Simulation summary

We ran PBEsol ΔSCF on r2SCAN+rVV10 geometries on a surface Si atom (bonded to 3 Si, and to Hf of the adsorbate; 0.2 Å below the adsorbate-free surface's top heavy atom; one of 2 alike) beside the adsorbed product of the step HfCl4 → HfCl3* + Cl* on adsorbate-free Si(100) with buckled Si-Si dimers in a p(2×2) arrangement (coverage 0.85 per nm²) (remark: its lab check passed, but had no case like this; the product may have lower forms) and found that its silicon 2p3/2 ionisation energy referred to the adsorbate-free surface's vacuum level after calibration against a single measured line is 103.87 eV and its Si 2p3/2 BE shift from the substrate signal is -0.47 eV.
We ran HSE06 ΔSCF on r2SCAN+rVV10 geometries on a surface Si atom (bonded to 3 O, and to O of the adsorbate; 1.8 Å below the adsorbate-free surface's top heavy atom) beside the adsorbed product of the step OH* + MeSO3H → O3SMe* + H2O on amorphous SiO2 with 4.1 OH per nm² (coverage 0.69 per nm²) (remark: its lab check passed, but had no case like this; one small patch, and a learned potential made the glass; the surface is metastable, as it has a lower form; the product may have lower forms) and found that its silicon 2p3/2 ionisation energy referred to the adsorbate-free surface's vacuum level after calibration against a single measured line is 109.42 eV and its Si 2p3/2 BE shift from the substrate signal is 0.51 eV.
We ran PBEsol ΔSCF on r2SCAN+rVV10 geometries on a Si atom (in ClH3NSi; bonded to H, N and Cl, and to N of the surface) of the adsorbed product of the step N-SiHCl2* + NH3 → N-SiHCl(NH2)* + HCl (earlier: SiHCl3 binds at N-H and loses Cl as HCl) on β-Si3N4(0001) (6.0 NH2/nm², 6.0 NH/nm²) (coverage 0.67 per nm²) (remark: its lab check passed, but had no case like this; the product may have lower forms) and found that its silicon 2p3/2 ionisation energy referred to the adsorbate-free surface's vacuum level after calibration against a single measured line is 105.96 eV and its Si 2p3/2 BE shift from the substrate signal is 1.41 eV.
When a surface Si atom (bonded to 4 Ni and Si, and to B of the adsorbate; 0.2 Å above the adsorbate-free surface's top heavy atom) beside intact adsorbed BCl3 on bare NiSi(010), in the setting Pnma, whose b is the shortest axis (coverage 0.89 per nm²) is calculated with PBEsol ΔSCF on r2SCAN+rVV10 geometries (remark: its lab check passed, but had no case like this; the thin slab distorts; the surface is metastable, as it has a lower form; at best metastable, as a reacted form is lower), the Si 2p3/2 binding energy (referenced to the Fermi level, calibrated to one measured line) is 99.24 eV and the Si 2p3/2 BE shift from the substrate signal is -0.53 eV.